DFT results

Ti(0001) with a terrace I coverage of 0.8 nm⁻², etch step *TiI3 + *I → TiI4(g) (the Ti is an adatom, and takes I from the terrace), 1.19 nm² surface cell | transition-state theory on rev-vdW-DF2//r²SCAN+rVV10 (remark: not checked against measurements; its electronic state is in doubt; r2SCAN+rVV10's magnetism here may be an artefact; the products lie above the transition state) | decimal logarithm of the rate constant for surmounting the barrier (s⁻¹) at T = 25 °C 5.5 | decimal logarithm of the rate constant for surmounting the barrier (s⁻¹) at T = 250 °C 8.5 | decimal logarithm of the rate constant for surmounting the barrier (s⁻¹) at T = 600 °C 10.1
bare Cu(110), reaction AlMe3 → AlMe2* + Me* (dissociative adsorption), 1.08 nm² cell | transition-state theory on rev-vdW-DF2//r²SCAN+rVV10 (remark: r2SCAN+rVV10 missed its lab check on barriers) | log₁₀ of the first-order rate constant for reaction from the adsorbed state, in s⁻¹, at 100 °C 11.4 | log₁₀ of the first-order rate constant for reaction from the adsorbed state, in s⁻¹, at 200 °C 11.6 | log₁₀ of the first-order rate constant for reaction from the adsorbed state, in s⁻¹, at 300 °C 11.8 | log₁₀ of the first-order rate constant for reaction from the adsorbed state, in s⁻¹, at 400 °C 12.0
α-cristobalite SiO2(101) with 4.9 NH2 per nm², etch step (*O)2SiF2 + HF(g) + H2O(g) → (*O)SiF3 + *OH + H2O(g) (HF breaking the Si-O back bond, with H2O as the proton's relay; once the site has reacted with 1 HF), 1.63 nm² surface cell | transition-state theory on HSE06-D3(BJ)//r²SCAN+rVV10 with a ωB97M-V cluster correction (remark: r2SCAN+rVV10 missed its lab check on barriers; the surface is metastable, as it has a lower form) | base-10 logarithm of the first-order rate constant in s⁻¹ for reaction of the adsorbed reactant at 25 °C -9.6 | base-10 logarithm of the first-order rate constant in s⁻¹ for reaction of the adsorbed reactant at 250 °C -0.8 | base-10 logarithm of the first-order rate constant in s⁻¹ for reaction of the adsorbed reactant at 600 °C 3.8
pristine GaP(110) surface, etch step *Ga + *PH2 + HCl(g) → *Ga-Cl + PH3(g) (HCl turning PH2 into PH3; once the site has reacted with 2 HCl), 1.25 nm² surface cell | transition-state theory on ωB97M-V//r²SCAN+rVV10 (remark: not checked against measurements; a lower path may exist; the products lie above the transition state; the saddle may be that of another motion) | log10 of the first-order rate constant in s⁻¹ for reaction of the adsorbed reactant at 25 °C -0.7 | log10 of the first-order rate constant in s⁻¹ for reaction of the adsorbed reactant at 250 °C 5.2 | log10 of the first-order rate constant in s⁻¹ for reaction of the adsorbed reactant at 600 °C 8.4
H-passivated Si0.75Ge0.25(001)-2×1, except at the reaction site, reaction Ge2H6(g) → GeH3* + GeH3* (dissociative adsorption) at the two atoms of one dimer (bare Si and bare Si), 2.41 nm² surface cell | transition-state theory on HSE06-D3(BJ)//r²SCAN+rVV10 (remark: r2SCAN+rVV10 missed its lab check on barriers; a lower path may exist; a structure isn't fully relaxed; one random arrangement of the alloy) | log₁₀ of the first-order rate constant for reaction from the adsorbed state, in s⁻¹, at 800 °C 9.2 | log₁₀ of the first-order rate constant for reaction from the adsorbed state, in s⁻¹, at 1000 °C 9.9
clean Ge(001)-(2×1) surface, reaction AsH2C(CH3)3(g) → AsHC(CH3)3* + H* (dissociative adsorption; AsHC(CH3)3 goes to the Ge atom and H to the Sn atom) at neighbouring atoms of two dimers in one row (bare Ge and bare Sn), 2.56 nm² surface cell | transition-state theory on RPBE//r²SCAN+rVV10 (remark: r2SCAN+rVV10 missed its lab check on barriers) | log₁₀ of the first-order rate constant for reaction from the adsorbed state, in s⁻¹, at 300 °C 7.1 | log₁₀ of the first-order rate constant for reaction from the adsorbed state, in s⁻¹, at 400 °C 7.9 | log₁₀ of the first-order rate constant for reaction from the adsorbed state, in s⁻¹, at 500 °C 8.5
Ta(110) with a terrace F coverage of 3.3 nm⁻², etch step *TaF3 + *F → TaF4(g) (the Ta is an adatom, and takes F from the terrace), 1.23 nm² surface cell | transition-state theory on rev-vdW-DF2//r²SCAN+rVV10 (remark: not checked against measurements; a lower path may exist; its electronic state is in doubt; the products lie above the transition state) | log10 of the first-order rate constant for the step from the initial state, in s⁻¹, at 25 °C 0.7 | log10 of the first-order rate constant for the step from the initial state, in s⁻¹, at 250 °C 6.2 | log10 of the first-order rate constant for the step from the initial state, in s⁻¹, at 600 °C 9.0
hydroxylated bixbyite In2O3(111), with 3.4 bridging OH per nm², reaction O-ZnMe* + H2O → O-Zn(OH)* + CH4 (co-reactant's ligand exchange; following O-H* + ZnMe2 → O-ZnMe* + CH4; the grafted Zn is bonded to one O and one OH of the surface), 1.78 nm² cell | transition-state theory on ωB97M-V//r²SCAN+rVV10 (remark: r2SCAN+rVV10 missed its lab check on barriers) | log₁₀ of the first-order rate constant for reaction from the adsorbed state, in s⁻¹, at 400 °C 2.5
amorphous Si2N2O with NH2, OH and NH surface densities of 1.7, 3.4 and 3.4 nm⁻², respectively, etch step (*NH)2(*O)Si(OH) + HF(g) + NH3(g) → (*NH)2SiF(OH) + *OH + NH3(g) (HF breaking the Si-O back bond, with NH3 as the proton's relay), site: Si, initial bonds: O 1.62 Å, O 1.66 Å, N 1.70 Å, N 1.73 Å, bond broken: 1.66 Å, cell area: 1.18 nm² | transition-state theory on HSE06-D3(BJ)//r²SCAN+rVV10 (remark: r2SCAN+rVV10 missed its lab check on barriers; a higher saddle may lie on the way; a proton is already shared or passed in the adsorbed state; its edge-sharing tetrahedra may be unusually reactive; one patch of a glass that a learned potential made; one site of one small amorphous model; the surface is metastable, as it has a lower form) | base-10 logarithm of the first-order rate constant in s⁻¹ for reaction of the adsorbed reactant at 25 °C -14.1 | base-10 logarithm of the first-order rate constant in s⁻¹ for reaction of the adsorbed reactant at 250 °C -2.6 | base-10 logarithm of the first-order rate constant in s⁻¹ for reaction of the adsorbed reactant at 600 °C 3.5
hydroxylated α-Al2O3(0001), with 15.3 bridging OH per nm², reaction O-Si(OEt)3* + H2O → O-Si(OH)(OEt)2* + EtOH (co-reactant's ligand exchange; following O-H* + Si(OEt)4 → O-Si(OEt)3* + EtOH; the grafted Si is bonded to one O of the surface), 1.37 nm² cell | transition-state theory on HSE06-D3(BJ)//r²SCAN+rVV10 (remark: r2SCAN+rVV10 missed its lab check on barriers) | log10 of the first-order rate constant in s⁻¹ for barrier crossing from the adsorbed state at 300 °C -2.8 | log10 of the first-order rate constant in s⁻¹ for barrier crossing from the adsorbed state at 400 °C -0.8
otherwise clean 1 ML Ge/Si(001)-(2×1), reaction AsH2* → AsH* + H* (decomposition of an adsorbed fragment; the group's H moves to a surface Ge atom that is two bonds from its site, and its As atom bonds to a surface Ge atom that is two bonds from its site) at the two atoms of one dimer (Ge-AsH2 and Ge-H), 2.36 nm² surface cell | transition-state theory on RPBE//r²SCAN+rVV10 (remark: r2SCAN+rVV10 missed its lab check on barriers; a bare dimer is flat rather than buckled in some state; a spin crossing wasn't calculated; a state with two lone dangling bonds may have a lower, spin-polarized form; its electronic state is in doubt) | decadic logarithm of the kinetic constant for passing over the barrier, k in s⁻¹, at 400 °C 5.5 | decadic logarithm of the kinetic constant for passing over the barrier, k in s⁻¹, at 600 °C 7.2 | decadic logarithm of the kinetic constant for passing over the barrier, k in s⁻¹, at 800 °C 8.2 | decadic logarithm of the kinetic constant for passing over the barrier, k in s⁻¹, at 1000 °C 8.9
pristine InP(110) surface, reaction H2S → SH* + H* (dissociative adsorption), 1.47 nm² surface cell | transition-state theory on RPBE//r²SCAN+rVV10 (remark: r2SCAN+rVV10 missed its lab check on barriers) | log₁₀ of the first-order rate constant for reaction from the adsorbed state, in s⁻¹, at 300 °C 6.7 | log₁₀ of the first-order rate constant for reaction from the adsorbed state, in s⁻¹, at 400 °C 7.6